Relaxed structures from a DFT study of interstitial S at the perfect screw dislocation in Si (Fd-3m)

They can include metastable forms and reference structures, such as a clean host or a free molecule. Learned potentials proposed many of the starting structures, and made any amorphous part.

The defect in the dipole's cell (SSi576), relaxed in r2SCAN:
577
Lattice="20.3435 -18.8596 1.9249 19.8426 18.8596 -1.9245 0 0 15.3992" pbc="T T T"
Si 28.887 9.817 -0.946
Si 13.282 8.966 -0.691
Si 26.653 9.075 -0.721
Si 13.277 6.611 -0.625
Si 15.503 9.769 -0.553
Si 24.41 13.012 -0.569
Si 17.761 5.874 -0.457
Si 24.436 5.925 -0.516
Si 19.971 9.039 -0.489
Si 22.192 9.845 -0.527
Si 15.504 12.126 -0.526
Si 22.187 12.204 -0.482
Si 19.978 6.682 -0.442
Si 17.721 12.932 -0.448
Si 22.239 2.765 -0.283
Si 17.788 3.52 -0.314
Si 17.702 15.287 -0.323
Si 19.913 16.104 -0.297
Si 19.854 18.456 -0.055
Si 15.733 0.363 -0.026
Si 39.068 0.383 -0.004
Si 32.613 2.47 -0.003
Si 13.569 -0.454 0.05
Si 5.598 0.443 0.079
Si 28.796 0.537 0.318
Si 34.673 3.487 0.315
Si 24.647 -3.506 0.398
Si 13.503 -2.813 0.361
Si 5.489 2.787 0.356
Si 26.869 -2.7 0.538
Si 11.318 -3.702 0.645
Si 7.72 3.511 0.606
Si 11.305 -6.021 0.722
Si 7.711 5.885 0.702
Si 29.144 -6.666 0.838
Si 30.001 6.66 0.849
Si 30.019 9.023 0.927
Si 9.053 -6.684 1.05
Si 9.925 6.655 1.05
Si 9.925 9.019 0.969
Si 31.359 -5.895 1.179
Si 27.75 6.001 1.194
Si 12.16 9.764 1.189
Si 31.35 -3.517 1.271
Si 27.77 3.684 1.288
Si 14.408 5.844 1.347
Si 25.543 9.852 1.25
Si 25.543 12.216 1.305
Si 6.763 -2.662 1.38
Si 12.204 2.678 1.35
Si 16.631 6.643 1.442
Si 23.32 6.706 1.417
Si 16.625 8.999 1.388
Si 23.316 9.064 1.381
Si 18.845 9.805 1.434
Si 14.379 12.914 1.382
Si 4.545 -3.485 1.5
Si 33.585 -2.795 1.508
Si 25.577 2.788 1.549
Si 14.424 3.486 1.494
Si 21.101 5.901 1.489
Si 18.838 12.16 1.472
Si 21.056 12.968 1.465
Si 10.286 -0.55 1.603
S 31.255 2.155 1.605
Si 18.912 2.732 1.643
Si 21.122 3.545 1.626
Si 21.03 15.322 1.6
Si 33.477 -0.446 1.776
Si 25.508 0.426 1.845
Si 23.339 -0.381 1.922
Si 35.704 0.347 1.889
Si 2.2 0.417 1.901
Si 12.405 0.354 1.884
Si 18.987 0.382 1.908
Si 16.78 -0.433 1.957
Si 6.678 -0.337 2.026
Si 19.16 -16.125 2.171
Si 21.371 -15.307 2.198
Si 21.28 -3.54 2.21
Si 16.831 -2.786 2.187
Si 21.349 -12.951 2.33
Si 19.089 -6.7 2.338
Si 21.307 -5.894 2.349
Si 14.618 -3.591 2.291
Si 23.49 -2.724 2.258
Si 35.647 2.688 2.262
Si 4.364 3.576 2.281
Si 16.888 -12.217 2.37
Si 23.567 -12.147 2.406
Si 16.878 -9.86 2.422
Si 23.567 -9.789 2.439
Si 19.099 -9.056 2.38
Si 14.63 -5.946 2.421
Si 14.663 -13.02 2.452
Si 25.791 -6.625 2.515
Si 10.154 -2.773 2.512
Si 12.411 -9.094 2.624
Si 25.786 -8.981 2.577
Si 12.415 -6.745 2.633
Si 28.038 -3.486 2.586
Si 28.027 -5.856 2.702
Si 8.815 2.869 2.652
Si 31.116 5.962 2.759
Si 8.713 0.563 2.929
Si 28.765 0.588 2.861
Si 28.888 9.828 2.911
Si 7.933 -5.865 3.04
Si 11.059 5.85 3.042
Si 32.506 -6.744 3.102
Si 30.89 3.672 3.069
Si 7.947 -3.496 3.155
Si 30.246 -2.75 3.218
Si 11.062 3.484 3.183
Si 13.283 6.635 3.23
Si 26.65 6.722 3.179
Si 13.276 8.998 3.163
Si 26.656 9.078 3.158
Si 28.701 2.901 3.281
Si 24.431 5.929 3.343
Si 15.503 9.779 3.295
Si 22.191 9.837 3.318
Si 15.497 12.136 3.319
Si 24.409 13 3.267
Si 34.711 -3.588 3.426
Si 17.756 5.863 3.388
Si 19.975 6.674 3.402
Si 19.97 9.031 3.356
Si 22.188 12.194 3.362
Si 17.716 12.939 3.402
Si 36.925 -2.787 3.54
Si 3.396 -2.717 3.48
Si 15.563 2.696 3.476
Si 17.779 3.508 3.529
Si 24.45 3.573 3.472
Si 17.695 15.295 3.529
Si 22.239 2.765 3.572
Si 19.907 16.107 3.556
Si 26.748 -0.337 3.743
Si 3.244 -0.377 3.815
Si 36.878 -0.433 3.769
Si 15.605 0.354 3.831
Si 22.29 0.415 3.836
Si 32.467 0.41 3.821
Si 39.084 0.383 3.824
Si 19.837 18.457 3.818
Si 13.38 -0.461 3.932
Si 20.1 -0.404 3.862
Si 5.409 0.438 3.896
Si 22.499 -16.093 4.095
Si 18.024 -15.349 4.134
Si 17.951 -3.571 4.127
Si 20.162 -2.756 4.106
Si 30.366 -0.526 4.146
Si 24.633 -3.489 4.247
Si 13.49 -2.805 4.209
Si 5.477 2.796 4.205
Si 18.005 -12.992 4.275
Si 24.689 -12.93 4.333
Si 20.227 -12.182 4.264
Si 20.22 -9.824 4.307
Si 22.442 -9.019 4.35
Si 15.754 -6.727 4.333
Si 22.437 -6.66 4.299
Si 17.972 -5.925 4.257
Si 34.501 3.502 4.255
Si 13.541 -12.247 4.442
Si 15.756 -9.084 4.365
Si 24.658 -5.851 4.395
Si 26.85 -2.665 4.368
Si 26.911 -12.148 4.505
Si 13.537 -9.89 4.503
Si 26.911 -9.793 4.518
Si 11.258 -3.527 4.459
Si 7.661 3.686 4.492
Si 11.264 -5.902 4.557
Si 32.29 2.704 4.587
Si 7.671 6.005 4.567
Si 29.146 -6.681 4.691
Si 29.14 -9.04 4.764
Si 29.985 6.708 4.755
Si 9.929 9.027 4.82
Si 30.002 9.057 4.802
Si 9.048 -6.667 4.906
Si 9.923 6.668 4.894
Si 31.398 -6.012 5.011
Si 31.41 -3.691 5.08
Si 27.769 5.914 5.079
Si 12.158 9.778 5.064
Si 25.525 9.878 5.101
Si 6.774 -2.695 5.197
Si 12.215 2.648 5.227
Si 14.408 5.83 5.193
Si 16.629 8.991 5.23
Si 23.309 9.067 5.232
Si 25.528 12.23 5.16
Si 14.382 12.913 5.238
Si 4.554 -3.503 5.335
Si 14.434 3.468 5.347
Si 27.673 3.547 5.271
Si 21.091 5.905 5.34
Si 16.632 6.634 5.288
Si 23.308 6.71 5.27
Si 18.849 9.802 5.28
Si 18.846 12.159 5.314
Si 21.065 12.969 5.31
Si 33.595 -2.8 5.352
Si 8.695 0.533 5.449
Si 21.046 15.326 5.44
Si 18.903 2.734 5.489
Si 25.486 2.785 5.45
Si 21.113 3.551 5.474
Si 33.65 -0.436 5.643
Si 6.576 -0.371 5.728
Si 18.967 0.383 5.734
Si 25.663 0.44 5.685
Si 35.822 0.361 5.748
Si 16.778 -0.436 5.76
Si 23.446 -0.378 5.774
Si 2.2 0.415 5.799
Si 12.302 0.323 5.878
Si 19.169 -16.126 6.015
Si 21.38 -15.314 6.041
Si 16.824 -2.786 6.028
Si 14.614 -3.594 6.136
Si 21.285 -3.533 6.066
Si 23.499 -2.72 6.119
Si 35.678 2.702 6.092
Si 4.362 3.575 6.135
Si 21.355 -12.958 6.177
Si 16.884 -12.209 6.224
Si 19.099 -9.051 6.233
Si 19.091 -6.695 6.192
Si 21.311 -5.889 6.202
Si 14.661 -13.007 6.334
Si 23.573 -12.154 6.255
Si 16.877 -9.853 6.276
Si 23.566 -9.798 6.288
Si 14.63 -5.948 6.262
Si 25.792 -9.014 6.42
Si 12.407 -6.73 6.435
Si 25.786 -6.652 6.358
Si 28.008 -3.498 6.407
Si 8.826 2.755 6.357
Si 12.403 -9.087 6.452
Si 28.01 -5.865 6.544
Si 10.164 -2.883 6.505
Si 31.107 3.51 6.549
Si 31.126 5.876 6.595
Si 30.358 -0.568 6.66
Si 10.268 -0.577 6.781
Si 28.875 9.843 6.774
Si 7.915 -5.86 6.899
Si 30.257 -2.878 6.926
Si 11.042 5.845 6.884
Si 32.502 -6.726 6.996
Si 7.916 -3.495 7.033
Si 11.032 3.478 7.004
Si 26.631 6.749 6.998
Si 13.284 8.963 7.005
Si 26.642 9.094 6.991
Si 28.891 2.769 7.133
Si 13.279 6.609 7.072
Si 15.507 9.759 7.137
Si 24.41 13.012 7.13
Si 17.761 5.874 7.242
Si 24.42 5.934 7.193
Si 19.971 9.038 7.21
Si 22.192 9.845 7.173
Si 15.512 12.111 7.155
Si 22.188 12.204 7.217
Si 17.726 12.927 7.246
Si 34.709 -3.591 7.275
Si 3.419 -2.72 7.32
Si 15.58 2.705 7.336
Si 19.978 6.682 7.258
Si 36.921 -2.785 7.397
Si 22.201 2.765 7.433
Si 17.79 3.521 7.386
Si 24.396 3.58 7.358
Si 17.712 15.282 7.366
Si 19.921 16.1 7.396
Si 32.4 0.328 7.538
Si 22.276 0.412 7.649
Si 19.869 18.452 7.632
Si 13.571 -0.452 7.75
Si 3.381 -0.376 7.669
Si 20.073 -0.406 7.693
Si 26.657 -0.37 7.722
Si 36.875 -0.434 7.659
Si 15.735 0.364 7.674
Si 39.066 0.384 7.694
Si 5.604 0.442 7.774
Si 22.495 -16.091 7.953
Si 18.045 -15.339 7.974
Si 17.94 -3.566 7.975
Si 20.151 -2.756 7.954
Si 28.777 0.534 8.001
Si 5.495 2.786 8.05
Si 18.015 -12.986 8.12
Si 20.233 -12.179 8.11
Si 22.437 -6.664 8.149
Si 17.964 -5.922 8.107
Si 24.641 -3.506 8.099
Si 13.504 -2.811 8.061
Si 34.527 3.47 8.079
Si 24.691 -12.93 8.192
Si 20.223 -9.824 8.155
Si 15.751 -9.08 8.217
Si 22.444 -9.02 8.197
Si 15.745 -6.724 8.185
Si 24.659 -5.864 8.242
Si 26.862 -2.696 8.241
Si 13.52 -12.222 8.298
Si 11.319 -3.699 8.345
Si 32.312 2.639 8.258
Si 7.724 3.51 8.303
Si 26.906 -12.129 8.403
Si 13.522 -9.86 8.355
Si 26.908 -9.778 8.395
Si 11.305 -6.017 8.423
Si 7.712 5.884 8.4
Si 29.143 -6.671 8.536
Si 29.144 -9.035 8.615
Si 30.003 6.69 8.577
Si 30.015 9.046 8.641
Si 9.926 6.651 8.748
Si 9.925 9.014 8.668
Si 9.048 -6.665 8.759
Si 31.359 -5.905 8.876
Si 27.753 6.012 8.898
Si 12.161 9.756 8.886
Si 31.353 -3.531 8.967
Si 27.737 3.692 8.996
Si 14.408 5.845 9.046
Si 25.536 9.863 8.96
Si 25.54 12.225 9.011
Si 6.764 -2.663 9.078
Si 12.204 2.678 9.05
Si 16.63 6.643 9.141
Si 23.313 6.714 9.127
Si 16.625 8.999 9.086
Si 23.311 9.07 9.086
Si 18.845 9.805 9.133
Si 14.393 12.876 9.064
Si 4.545 -3.485 9.199
Si 33.589 -2.813 9.203
Si 14.424 3.487 9.194
Si 21.096 5.905 9.195
Si 18.838 12.16 9.17
Si 21.056 12.967 9.165
Si 10.287 -0.548 9.302
Si 25.553 2.796 9.261
Si 21.107 3.549 9.343
Si 21.031 15.321 9.298
Si 18.902 2.734 9.352
Si 33.482 -0.468 9.472
Si 23.33 -0.383 9.628
Si 2.211 0.416 9.593
Si 12.405 0.355 9.584
Si 18.983 0.384 9.612
Si 25.495 0.435 9.557
Si 35.708 0.353 9.588
Si 16.778 -0.432 9.659
Si 6.679 -0.337 9.724
Si 19.169 -16.123 9.865
Si 21.378 -15.305 9.892
Si 21.277 -3.541 9.911
Si 16.83 -2.785 9.888
Si 35.676 2.698 9.94
Si 21.351 -12.951 10.027
Si 19.088 -6.701 10.038
Si 21.306 -5.895 10.049
Si 14.618 -3.589 9.992
Si 23.487 -2.725 9.96
Si 4.374 3.576 9.975
Si 16.883 -12.221 10.07
Si 23.569 -12.147 10.104
Si 16.875 -9.862 10.123
Si 23.566 -9.79 10.138
Si 19.097 -9.057 10.08
Si 14.631 -5.943 10.122
Si 14.659 -13.026 10.165
Si 25.789 -6.629 10.213
Si 10.154 -2.77 10.213
Si 31.146 3.48 10.235
Si 12.41 -9.086 10.329
Si 25.786 -8.984 10.276
Si 12.415 -6.738 10.334
Si 28.037 -3.498 10.282
Si 28.026 -5.865 10.4
Si 8.815 2.869 10.353
Si 31.151 5.846 10.409
Si 28.799 0.563 10.518
Si 8.712 0.563 10.63
Si 28.887 9.838 10.618
Si 7.929 -5.854 10.748
Si 11.058 5.85 10.743
Si 32.509 -6.755 10.798
Si 28.907 2.866 10.821
Si 7.945 -3.488 10.86
Si 30.247 -2.778 10.912
Si 11.061 3.483 10.883
Si 13.282 6.635 10.931
Si 26.657 6.724 10.881
Si 13.276 8.997 10.864
Si 26.657 9.081 10.86
Si 24.435 5.933 11.046
Si 15.504 9.776 10.996
Si 22.186 9.841 11.023
Si 15.499 12.13 11.021
Si 24.405 13.004 10.973
Si 34.741 -3.642 11.089
Si 17.752 5.868 11.092
Si 19.971 6.678 11.107
Si 19.966 9.034 11.06
Si 22.184 12.198 11.066
Si 17.717 12.936 11.102
Si 36.94 -2.798 11.229
Si 3.396 -2.717 11.18
Si 15.558 2.698 11.18
Si 17.772 3.512 11.236
Si 24.454 3.578 11.187
Si 17.698 15.292 11.228
Si 22.243 2.767 11.28
Si 19.908 16.105 11.257
Si 36.91 -0.442 11.445
Si 26.767 -0.34 11.425
Si 3.246 -0.377 11.514
Si 32.505 0.332 11.511
Si 15.603 0.355 11.533
Si 22.288 0.416 11.542
Si 39.11 0.379 11.509
Si 19.84 18.456 11.517
Si 13.379 -0.459 11.632
Si 20.099 -0.404 11.564
Si 5.41 0.438 11.595
Si 22.513 -16.094 11.784
Si 18.048 -15.346 11.822
Si 17.951 -3.57 11.828
Si 20.162 -2.755 11.807
Si 30.38 -0.559 11.825
Si 24.637 -3.487 11.945
Si 13.489 -2.803 11.91
Si 5.476 2.796 11.906
Si 34.541 3.485 11.919
Si 18.013 -12.99 11.97
Si 24.691 -12.93 12.031
Si 20.232 -12.179 11.962
Si 20.223 -9.822 12.006
Si 22.445 -9.017 12.049
Si 15.755 -6.727 12.033
Si 22.439 -6.658 11.999
Si 17.973 -5.925 11.957
Si 32.32 2.671 12.012
Si 13.538 -12.242 12.135
Si 15.757 -9.084 12.064
Si 24.661 -5.85 12.095
Si 26.857 -2.667 12.063
Si 26.912 -12.15 12.204
Si 13.538 -9.888 12.204
Si 26.911 -9.796 12.217
Si 11.258 -3.524 12.16
Si 7.66 3.686 12.193
Si 11.264 -5.898 12.259
Si 7.67 6.005 12.268
Si 29.146 -6.691 12.388
Si 30.019 6.652 12.406
Si 29.139 -9.047 12.463
Si 9.928 9.026 12.521
Si 30.018 9.017 12.476
Si 9.047 -6.66 12.612
Si 9.922 6.668 12.595
Si 31.398 -6.031 12.709
Si 31.411 -3.714 12.774
Si 27.803 5.886 12.753
Si 12.158 9.777 12.766
Si 25.526 9.876 12.802
Si 6.771 -2.691 12.902
Si 12.211 2.648 12.929
Si 27.827 3.514 12.88
Si 14.406 5.832 12.895
Si 16.625 8.997 12.937
Si 23.309 9.068 12.933
Si 25.528 12.229 12.861
Si 14.384 12.905 12.944
Si 4.55 -3.499 13.039
Si 33.631 -2.905 13.008
Si 14.429 3.469 13.05
Si 21.093 5.906 13.04
Si 16.629 6.639 12.993
Si 23.31 6.71 12.971
Si 18.846 9.805 12.983
Si 18.841 12.162 13.019
Si 21.061 12.972 13.014
Si 25.591 2.787 13.109
Si 21.04 15.329 13.146
Si 33.752 -0.581 13.238
Si 8.692 0.533 13.151
Si 18.905 2.735 13.192
Si 21.116 3.551 13.178
Si 6.573 -0.368 13.431
Si 35.87 0.341 13.421
Si 18.966 0.383 13.435
Si 25.691 0.44 13.373
Si 16.777 -0.435 13.46
Si 23.465 -0.373 13.468
Si 2.202 0.415 13.499
Si 12.3 0.323 13.578
Si 19.207 -16.129 13.691
Si 21.406 -15.312 13.729
Si 16.824 -2.786 13.728
Si 35.758 2.693 13.732
Si 14.614 -3.595 13.836
Si 21.291 -3.53 13.765
Si 23.507 -2.716 13.818
Si 4.361 3.575 13.837
Si 21.36 -12.957 13.874
Si 16.889 -12.212 13.919
Si 19.101 -9.05 13.932
Si 19.094 -6.694 13.892
Si 21.314 -5.887 13.901
Si 14.669 -13.018 14.016
Si 23.577 -12.152 13.954
Si 16.88 -9.855 13.974
Si 23.568 -9.797 13.987
Si 14.631 -5.949 13.961
Si 31.139 3.475 13.992
Si 12.406 -9.088 14.147
Si 25.794 -9.014 14.12
Si 12.407 -6.731 14.134
Si 25.788 -6.652 14.057
Si 28.014 -3.502 14.103
Si 8.823 2.755 14.06
Si 28.013 -5.868 14.241
Si 10.163 -2.882 14.206
Si 30.371 -0.574 14.342
Si 31.154 5.838 14.258
Si 10.267 -0.577 14.482
Si 7.915 -5.858 14.602
Si 30.265 -2.881 14.617
Si 11.041 5.846 14.586
Si 32.501 -6.727 14.701
Si 7.915 -3.493 14.736
Si 11.028 3.479 14.706
Si 26.65 6.726 14.676
Si 28.964 2.753 14.818
Si 34.712 -3.603 14.984
Si 3.414 -2.718 15.024
Si 15.578 2.705 15.035
Si 24.454 3.57 15.022
Si 36.921 -2.791 15.098
Si 32.536 0.152 15.065
Si 22.287 0.412 15.342
Si 3.374 -0.375 15.375
Si 20.08 -0.405 15.388
Si 26.684 -0.378 15.408
Si 36.881 -0.44 15.36
Si 18.101 -15.339 15.642
Si 22.494 -16.092 15.656
Si 17.943 -3.565 15.674
Si 20.154 -2.755 15.652
Si 18.022 -12.986 15.815
Si 20.237 -12.177 15.808
Si 22.438 -6.663 15.848
Si 17.966 -5.921 15.806
Si 24.691 -12.929 15.892
Si 20.226 -9.823 15.854
Si 15.754 -9.082 15.914
Si 22.446 -9.019 15.897
Si 15.746 -6.725 15.883
Si 24.661 -5.863 15.941
Si 13.532 -12.228 15.978
Si 13.525 -9.864 16.05
Si 26.906 -12.127 16.103
Si 26.909 -9.776 16.096
Si 29.144 -9.031 16.316
